Computed values

At the r2SCAN meta-GGA level, PrOs4B4 (P42/n) shows a σ_abs/V for a small spherical nanoparticle in water at λ = 400–700 nm of 8.7 μm²/μm³ and a σ_abs/V for a small spherical nanoparticle in water at λ = 700–1350 nm of 3.4 μm²/μm³.
At the r2SCAN meta-GGA level, Pa3AcRb4O12 (#229) shows a minimum protactinium–oxygen bond distance d_min of 2.05 Å, a minimum actinium–oxygen bond distance d_min of 2.42 Å and a minimum rubidium–oxygen bond distance d_min of 3.16 Å.
At the HSE06 hybrid DFT level, RuTiRhO6 (#163) shows a calculated energy gap of 0.96 eV.
At the r2SCAN + SOC level, AgNa5As2 (#194) shows a valence-band spin-splitting energy of 0.00 meV, a valence-band linear Rashba/Dresselhaus spin-splitting coefficient of 0.00 eV Å, a spin splitting ΔCB of 0.00 meV and a conduction-band spin-splitting coefficient α of 0.00 eV Å.
According to r2SCAN meta-GGA, CeY2N3 (P-3m1) has a volume of 15.2 Å³ per atom.
At the r2SCAN meta-GGA level, AlHgF5 (#71) shows a minimum aluminum–fluorine bond distance d_min of 1.78 Å and a minimum mercury–fluorine bond distance d_min of 2.18 Å.
At the r2SCAN+rVV10 level, C17H12N2O4 (#2) shows a calculated energy gap of 2.01 eV.
At the r2SCAN+rVV10 level, Ba2CuAs3 (Fmmm) shows a reflectance (λ = 450 nm) of 42 %, a reflectance (λ = 550 nm) of 41 %, a reflectance (λ = 633 nm) of 41 % and a reflectance (λ = 650 nm) of 41 %.
According to r2SCAN meta-GGA, the 119Sn Mössbauer effect in SnRh5Ca2Si2 (#127) has a Sn isomer shift relative to CaSnO3 or SnO2 of 1.51 mm/s, a nuclear quadrupole splitting of Sn of -0.95 mm/s, an EFG Vzz (Sn) of 11.4 ×10²¹ V/m² and an asymmetry parameter of the electric field gradient at Sn of 0.00.
According to r2SCAN meta-GGA, cubic spinel zinc germanate (#227) has an n-type DOS effective mass of 0.26 m_0, a 300 K effective density of conduction-band states NC of 3.3e+18 per cm³, an energy separation to the next conduction band of 1.88 eV, a hole mass of 2.3 m_0, a valence-band density-of-states effective mass of 5.1 m_0 and a NV (300 K) of 2.9e+20 per cm³.
According to r2SCAN meta-GGA, Hf3NiS6 (#148) has a 3d-projected electron count per Ni site in the occupied bands of 8.8, a DOS-weighted average of E − EF over occupied Ni 3d states of -1.96 eV, a 5d-projected electron count per Hf site in the occupied bands of 2.8, a 3p-projected electron count per S site in the occupied bands of 4.6 and a DOS-weighted average of E − EF over occupied S 3p states of -4.41 eV.
According to r2SCAN meta-GGA, Sr2HfO4 (I41/acd) has a mean Bader basin volume V_Bader of Sr of 17.4 Å³, a mean Bader basin volume V_Bader of Hf of 9.6 Å³ and a mean Bader basin volume V_Bader of O of 15.4 Å³.